Calculated properties

r2SCAN predicts that GdPd (Cmcm) has a shear modulus of 23 GPa and a Young's modulus of 63 GPa.